formula; space group; case; theory; surface energy [J/m²]
ScPdZnAl (110) surface; F-43m; 6.8 Å film; PET-OMAD-S (machine-learned potential); 1.30
NiSi2; Fm-3m; (111) surface, 9.4 Å film; PET-OMAD-S (machine-learned potential); 1.16